Calculated properties

| Crystal | Space group | System | experiment | Method | Remark | Result |
|---|---|---|---|---|---|---|
| ScPt2Ga | P4/mmm | - | - | PBEsol | - | V/N 16.0 Å3/atom |
| LiNbRhGa | F-43m | - | - | PET-MAD-S 1.6+D3(BJ) (machine-learned potential) | - | heat of formation -0.51 eV/atom |
| SrCaSn2O6 | Amm2 | - | - | EV93 | - | conduction-band effective mass 0.36 m₀ |
| HfSn2S6 | R-3 | P = 0.5 GPa | - | rVV10 | - | V/N 23.3 Å3/atom |
| wurtzite indium nitride | - | under uniaxial strain of -0.8% in the [11-20] direction | unstrained InN (wurtzite, P63mc): band gap = 0.7 eV (298 K, approximate) | r2SCAN | doubtful: the gap is so narrow that the bands may be crossed or inverted | calculated energy gap 0.04 eV |
| Pd2AuIn4 | C2/m | - | - | MACE-MPA-0 (machine-learned potential) | - | V/N 22.5 Å3/atom |
| YPdAl2 | Cmcm | - | - | vdW-DF-cx | - | DOS near EF (about ±0.2 eV) 0.473 states/eV per atom |
| LaTi2MgC | P4/mmm | - | - | PBEsol | - | bulk modulus K 92 GPa |